DFT results

Formula & System & Functional & Remark & Result \\
\hline
CH$_2$CCH$_2$* + O* → CH$_2$CCH* + OH* step on the (111) surface of Mo & - & rev-vdW-DF2 & this method missed its lab check & activation energy relative to the separately adsorbed reactants 1.04 eV \\
reaction Ir(acac)* + O* → Ir(CH3C(O)CC(CH3)O)* + OH* on Ir(111) & acac: acetylacetonate & rev-vdW-DF2 & this method missed its lab check & activation energy relative to the separately adsorbed reactants 0.93 eV \\
the reaction AlF* + H* → Al* + HF* on Rh(111) & - & r2SCAN+rVV10//rev-vdW-DF2 & the same calculation in rev-vdW-DF2 missed its lab check; only an estimate, as no saddle converged; the slab's lower magnetic state isn't used; the top lies below the separated reactants or products & activation energy relative to the separately adsorbed reactants 2.47 eV \\
reaction H2O* + O* → 2 OH* on Ru(0001) precovered with 9.8 CO per nm² & 1.02 nm² cell & rev-vdW-DF2 & this method missed its lab check on clean surfaces' barriers & activation energy relative to the separately adsorbed reactants 0.64 eV; reverse activation energy relative to the separately adsorbed products 0.51 eV; ΔE$_a$,app (covered − clean), with gas-phase reference states 0.13 eV \\
the reaction MoO2Cl2* + H* → MoO2Cl* + HCl* on Si-terminated hexagonal MoSi2(10-11) & - & RPBE//rev-vdW-DF2 & the saddle is only one stage's, and another may be higher; DFT didn't follow the whole path & activation energy relative to the separately adsorbed reactants 1.38 eV \\
Al(C$_2$H$_5$)$_3$Cl* + CoCl* → Al(C$_2$H$_5$)$_2$Cl* + Co(C$_2$H$_5$)Cl* on CoAl(110) (Al/Co termination) & - & RPBE//rev-vdW-DF2 & the program warned about an electronic state; the path may rise further; the barrier may be far too high, as the path may not begin at the reactant's lowest pose; only an estimate, as no saddle converged; further bonds break past the saddle & activation energy relative to the separately adsorbed reactants 0.67 eV \\
reaction SiH4* + Cl* → SiH3* + HCl* on Si-terminated C54-TiSi2(111) precovered with 10.3 Cl per nm² & 1.36 nm² cell & optB88-vdW//rev-vdW-DF2 & the same calculation in rev-vdW-DF2 missed its lab check on clean surfaces' barriers; the surface itself rearranges; the layer rearranges into a lower form than its reference; the layer has a lower arrangement that the search missed; the layer rearranges into a higher form than its reference, and a lower one may exist; may include a further rebuilding of the surface; a lower path may have been missed; only an estimate, as no saddle converged & activation energy relative to the separately adsorbed reactants 2.34 eV \\
CH$_3$N(CH$_3$)CH$_2$C(CH$_2$)O* + O* → CH$_3$N(CH$_3$)CHC(CH$_2$)O* + OH* step on the (111) surface of Cu & - & rev-vdW-DF2 & this method missed its lab check & activation energy relative to the separately adsorbed reactants 0.73 eV \\
*H$_2$O + *I → *HI + *OH on the mixed Al/Sc-terminated Al$_3$Sc(111) surface & - & RPBE//rev-vdW-DF2 & - & activation energy relative to the separately adsorbed reactants 1.03 eV \\
WCl$_5$* + B* → WCl$_4$* + BCl* step on the (110) surface of W & - & optB88-vdW//rev-vdW-DF2 & the same calculation in rev-vdW-DF2 missed its lab check; the barrier may be far too high, as the path may not begin at the reactant's lowest pose; only an estimate, as no saddle converged & activation energy relative to the separately adsorbed reactants 0.51 eV \\
reaction Ni(acac)2* + H* → Ni(acac)* + Hacac* on Ni/Si-terminated NiSi(111) & Hacac: acetylacetone (enol), acac: acetylacetonate & r2SCAN+rVV10//rev-vdW-DF2 & the same calculation in rev-vdW-DF2 missed its lab check; an adsorbed state has a lower form, perhaps behind a barrier; only an estimate, as no saddle converged & activation energy relative to the separately adsorbed reactants 1.01 eV \\
surface reaction Al(CH3CH(CH2)CH3)3(ads) + TiI4(ads) → Al(CH3CH(CH2)CH3)3I(ads) + TiI3(ads) on Al-terminated Al3Ti(110) & - & RPBE//rev-vdW-DF2 & - & activation energy relative to the separately adsorbed reactants 0.08 eV \\